First-principles data

* α-cristobalite SiO2(101) with 4.9 single Si-OH groups per nm², reaction O-MoCl2(OH)2* + H2O → O-MoCl(OH)3* + HCl (co-reactant's ligand exchange; following O-H* + MoCl5 → O-MoCl4* + HCl and then O-MoCl4* + H2O → O-MoCl3(OH)* + HCl and then O-MoCl3(OH)* + H2O → O-MoCl2(OH)2* + HCl; the grafted Mo is bonded to one O of the surface), 1.63 nm² cell: rev-vdW-DF2//r²SCAN+rVV10 (remark: r2SCAN+rVV10 missed its lab check on barriers; a lower path may exist; other bonds change too) Ea from the adsorbed state 0.66 eV, ΔETS with reactants at infinite separation as reference -0.07 eV, reverse barrier from an intermediate 0.42 eV, overall activation energy, largest rise from any state to a later one, with desorption included 0.92 eV
* clean stepped Si(001)-2×1 with rebonded SB steps, reaction AsH3(g) → AsH2* + H* (dissociative adsorption) at two neighbouring rebonded atoms at a step's foot (bare Si and bare Si), 4.73 nm² cell: rev-vdW-DF2//r²SCAN+rVV10 (remark: r2SCAN+rVV10 missed its lab check on barriers; the steps were kept buckled, though a level form with spins is lower in some methods) Ea from the adsorbed state 0.18 eV, ΔETS with reactants at infinite separation as reference -0.30 eV
* Si0.5Ge0.5(100)-2×1 surface with one chlorine atom bonded to each end of every dimer, reaction Cl* + SiH2Cl2 → H* + SiHCl3, 1.22 nm² cell: ωB97M-V//r²SCAN+rVV10 (remark: r2SCAN+rVV10 missed its lab check on barriers; one random arrangement of the alloy) activation barrier relative to the adsorbed state 1.40 eV, ΔE‡ relative to the separated reactants 1.12 eV
* Cu2O(100) with 5.6 bridging OH per 100 Å² (model for the native oxide on copper), reaction Ru(cymene)(chd) → Ru(cymene)* + chd (with one of the surface's OH pulled off it and onto the Ru in the product's settled form; Ru(cymene)(chd) = (1,3-cyclohexadiene)(p-cymene)ruthenium), 1.43 nm² cell: r²SCAN+rVV10 (remark: this method missed its lab check on barriers; a higher saddle may lie on the way; a lower path may exist; crowded by its periodic images; the saddle may be that of another motion) activation barrier relative to the adsorbed state 2.53 eV
* clean TiN(100) surface, reaction BuCCH → C6H9* + H* (by C-H scission, on the surface's metal atoms; BuCCH = 1-hexyne), 1.16 nm² cell: optB88-vdW//r²SCAN+rVV10 (remark: r2SCAN+rVV10 missed its lab check on barriers) activation barrier relative to the adsorbed state 1.12 eV, ΔE‡ relative to the separated reactants 0.12 eV
* hydroxylated monoclinic HfO2(-111), with 2.3 terminal OH and 2.3 bridging OH per nm², reaction O-Hf(C5H5)(NMe2)2* + O3 → O-Hf(NMe2)2(C5H5O3)* (oxidant's insertion; following O-H* + HfCp(NMe2)3 → O-Hf(C5H5)(NMe2)2* + HNMe2; the grafted Hf is bonded to two O of the surface), 1.31 nm² cell: RPBE//r²SCAN+rVV10 (remark: not checked against measurements; a barrierless path may exist; one determinant describes ozone poorly) Ea from the adsorbed state 0.45 eV, ΔETS with reactants at infinite separation as reference 0.43 eV, activation energy of the reverse reaction 0.82 eV
* Co(0001) with 1 ML of H in fcc hollow sites, reaction BuSH → SH* + C4H9* (BuSH = butanethiol), 0.84 nm² cell: RPBE//r²SCAN+rVV10 (remark: r2SCAN+rVV10 missed its lab check on barriers) activation barrier relative to the adsorbed state 2.29 eV, ΔE‡ relative to the separated reactants 2.60 eV
* clean Cu(111), reaction MoO2Cl2 → MoO2Cl* + Cl*, 0.88 nm² cell: r²SCAN+rVV10 (remark: this method missed its lab check on barriers) activation barrier relative to the adsorbed state 0.08 eV, ΔE‡ relative to the separated reactants -1.37 eV
* otherwise H-covered GaN(0001), with one In atom in the nearest like top site that isn't bonded to the site, reaction CH3* + H* → CH4(g) (recombinative desorption) at two neighbouring top atoms (Ga-CH3 and Ga-H), H on three top atoms in four, 1.05 nm² cell: r²SCAN+rVV10 (remark: this method missed its lab check on barriers) activation energy 2.55 eV, reverse activation barrier measured from the adsorbed final state 0.51 eV
* a-TiO2 with a surface OH coverage of 4.1 per nm², reaction Ru(tmm)(CO)3 → Ru(tmm)(CO)2* + CO (Ru(tmm)(CO)3 = tricarbonyl(trimethylenemethane)ruthenium), 1.46 nm² cell: rev-vdW-DF2//r²SCAN+rVV10 (remark: r2SCAN+rVV10 missed its lab check on barriers; a lower path may exist; one patch of a glass that a learned potential made) activation barrier relative to the adsorbed state 1.73 eV, ΔE‡ relative to the separated reactants 1.06 eV
* amorphous Si2N2O substrate exposing 1.7 NH2, 3.4 OH and 3.4 NH sites per square nanometer, reaction O-H* + Si2H6 → O-SiH2(SiH3)* + H2, 1.18 nm² cell: HSE06-D3(BJ)//r²SCAN+rVV10 (remark: r2SCAN+rVV10 missed its lab check on barriers; its edge-sharing tetrahedra may be unusually reactive; one patch of a glass that a learned potential made; the slab has a lower form) activation barrier relative to the adsorbed state 1.46 eV, ΔE‡ relative to the separated reactants 0.87 eV
* clean W(110), reaction EtSH → C2H5S* + H* (by C-H scission; EtSH = ethanethiol), 1.13 nm² cell: optB88-vdW//r²SCAN+rVV10 (remark: r2SCAN+rVV10 missed its lab check on barriers) activation barrier relative to the adsorbed state 0.77 eV, ΔE‡ relative to the separated reactants -0.90 eV
* amorphous Al2O3 with 7.2 OH per nm², reaction O-H* + Mo(PhEt)2 → O-Mo(PhEt)(PhEt·H)* (Mo(PhEt)2 = bis(ethylbenzene)molybdenum) at a full inhibitor layer of butylphosphonic acid (bound by BuPO3H2 + OH* → PC4H10O3* + H2O; 5.4 per nm²), 1.11 nm² cell: r²SCAN+rVV10 (remark: not checked against measurements; a surface atom is drawn up, over an unknown barrier; crowded by its periodic images; from a constrained structure, not a true saddle; one patch of a glass that a learned potential made; the reference layer relaxed to a lower form; the slab has a lower form) activation barrier relative to the adsorbed state 16.14 eV
* a-Si:H with 10 at.% H (H12Si108 model), reaction Si-Si + H2 → Si-H + H-Si of one molecule with one Si-Si bond, at one 2.44 Å bond picked as typical, with the attacked Si bonded to 4 Si, and the leaving Si to 4 Si at angles of 99°, 107° and 132° to the bond: PBE0-D3(BJ) on r²SCAN+rVV10 geometries (remark: barely checked against measurements; a learned potential made the glass; other bonds change too; probably about 0.2 eV too low, to judge by coupled cluster on molecules; the highest of 4 saddles) energy barrier relative to the most stable pre-reaction complex at the bond 2.34 eV
* clean Si(001)-(2×1) with a single subsurface Sb dopant atom just under the site, reaction GeH4(g) → GeH3* + H* (dissociative adsorption) at the two atoms of one dimer (bare Si and bare Si), 2.36 nm² cell: HSE06-D3(BJ)//r²SCAN+rVV10 (remark: r2SCAN+rVV10 missed its lab check on barriers; a barrierless path may exist; its electronic state is in doubt) Ea from the adsorbed state 0.41 eV, ΔETS with reactants at infinite separation as reference -0.18 eV, activation energy of the reverse reaction 2.14 eV
* 0.50 ML O/Mo(110) in the (2×1) phase (3-fold hollow sites), reaction aniline → NHPh* + H* (by N-H scission, with the H going to the surface's O), 1.12 nm² cell: r²SCAN+rVV10 (remark: this method missed its lab check on barriers) activation barrier relative to the adsorbed state 0.87 eV, ΔE‡ relative to the separated reactants -0.51 eV
* NH2/NH-terminated amorphous Si3N4 (4.3 NH2/nm², 4.3 NH/nm²), reaction C2H3O2* + H* → AcOH at a full inhibitor layer of acetic acid (bound by AcOH + NH2* → C2H3O2* + NH3; 4.3 per nm²), 1.16 nm² cell: ωB97M-V//r²SCAN+rVV10 (remark: r2SCAN+rVV10 missed its lab check on layers' densities and losses; a higher saddle may lie on the way; its edge-sharing tetrahedra may be unusually reactive; one patch of a glass that a learned potential made; the saddle may be that of another motion; the slab has a lower form) activation barrier 2.20 eV
* bare Ge(100), with buckled dimers (p(2×2)), etch step CCl4(g) → CCl3 (on 1 Ge) + Cl (on 1 Ge) (CCl4 breaking its C-Cl bond), 1.28 nm² cell: HSE06-D3(BJ)//r²SCAN+rVV10 (remark: not checked against measurements) Ea from the adsorbed state 0.43 eV, saddle-point energy relative to the separated reactants -0.14 eV, activation energy of the reverse reaction 2.83 eV, max_(i<j) (Ej − Ei) along the reaction path 0.43 eV
* a-Ta2O5 with a surface OH coverage of 4.7 per nm², reaction O-H* + Ru(EtCp)2 → O-Ru(EtCp)* + EtCpH (Ru(EtCp)2 = bis(ethylcyclopentadienyl)ruthenium) at a full inhibitor layer of aniline (bound by aniline + OH* → C6H6N* + H2O; 3.9 per nm²), less one molecule per cell,, 1.27 nm² cell: HSE06-D3(BJ)//r²SCAN+rVV10 (remark: not checked against measurements; crowded by its periodic images; from a constrained structure, not a true saddle; one patch of a glass that a learned potential made; the slab has a lower form) activation barrier relative to the adsorbed state 1.30 eV
* clean Si(001)-(2×1) with a single subsurface As dopant atom just under the site, reaction GeH4(g) → GeH3* + H* (dissociative adsorption) at the two atoms of one dimer (bare Si and bare Si), 2.36 nm² cell: RPBE//r²SCAN+rVV10 (remark: r2SCAN+rVV10 missed its lab check on barriers; its electronic state is in doubt) Ea from the adsorbed state 0.27 eV, ΔETS with reactants at infinite separation as reference 0.41 eV, activation energy of the reverse reaction 2.01 eV, ΔE‡_overall, largest rise from any state to a subsequent one 0.41 eV
* 4H-SiC(11-20) that is otherwise covered with H, reaction SiH2(g) → SiH2* (addition to dangling bonds; one Si atom bonds to the bare site) at a bare Si atom, a neighbouring C bears H, 1.07 nm² cell: r²SCAN+rVV10 (remark: this method missed its lab check on barriers; no saddle was found) activation barrier from the start of the path 0.00 eV
* bare C54-TiSi2(001), reaction MoO2Cl2 → MoOCl* + O* + Cl* (in which further bonds part too), 1.57 nm² cell: r²SCAN+rVV10 (remark: this method missed its lab check on barriers; a lower path may exist; other bonds change too; the slab has a lower form) activation barrier relative to the adsorbed state 0.18 eV, ΔE‡ relative to the separated reactants -5.33 eV
* amorphous WO3 with 4.1 OH per nm² (a model of tungsten's native oxide), reaction O-H* + Hf(MeCp)2Me(OMe) → O-Hf(MeCp)2(OMe)* + CH4 (Hf(MeCp)2Me(OMe) = methoxo(methyl)bis(methylcyclopentadienyl)hafnium), 1.46 nm² cell: optB88-vdW//r²SCAN+rVV10 (remark: r2SCAN+rVV10 missed its lab check on barriers; an approximate top, which may be no true saddle; one patch of a glass that a learned potential made) activation barrier relative to the adsorbed state 0.60 eV, ΔE‡ relative to the separated reactants -0.94 eV
* hydroxylated monoclinic ZrO2(-111), with 4.5 bridging OH per nm², reaction O-H* + MoO2Cl2 → O-MoOCl2(OH)*, 1.33 nm² cell: rev-vdW-DF2//r²SCAN+rVV10 (remark: r2SCAN+rVV10 missed its lab check on barriers; includes a rearrangement of the surface) activation barrier relative to the adsorbed state 1.11 eV
* otherwise hydrogen-terminated GaN(0001) surface with one substitutional silicon atom on the nearest same-sublattice top-layer site not bonded to the reaction site, reaction NH3(g) + CH3* → NH2* + CH4(g) (exchange with a surface group; the molecule's H atom bonds to the surface group's C atom, and the rest of the molecule stays on the surface) at a surface Ga atom, H on three top atoms in four, a neighbouring Ga bears H, 1.05 nm² cell: HSE06-D3(BJ)//r²SCAN+rVV10 (remark: not checked against measurements) Ea from the adsorbed state 1.54 eV, ΔETS with reactants at infinite separation as reference -0.42 eV, reverse activation barrier measured from the adsorbed final state 0.22 eV
* amorphous MoO3, OH coverage 4.1 nm⁻² (native MoOx model), reaction O-H* + Mo(NMe2)4 → O-Mo(NMe2)3* + HNMe2 (Mo(NMe2)4 = tetrakis(dimethylamido)molybdenum), 1.46 nm² cell: optB88-vdW//r²SCAN+rVV10 (remark: r2SCAN+rVV10 missed its lab check on barriers; a higher saddle may lie on the way; a structure isn't fully relaxed; an unconfirmed saddle; one patch of a glass that a learned potential made) activation barrier relative to the adsorbed state 0.92 eV, ΔE‡ relative to the separated reactants -2.70 eV
* fluorinated wz-ZnO(10-10), 11.9 F nm⁻², ligand transfer F* + Ga(CH3)3 → CH3* + GaF(CH3)2, which hands CH3 to a top Zn atom (originally bonded to 4 F and 1 O), 1.34 nm² cell: HSE06-D3(BJ)//r²SCAN+rVV10 (remark: r2SCAN+rVV10 missed its lab check on barriers; a higher saddle may lie on the way; a lower path may exist; the barrier may be largely the molecule's release from another site; the surface is metastable, as it has a lower form) Ea from the adsorbed state 0.27 eV, saddle-point energy relative to the separated reactants -0.50 eV, reverse reaction barrier with the products still adsorbed 0.59 eV, overall energy barrier, desorption included (largest energy rise from any state to any later state) 1.34 eV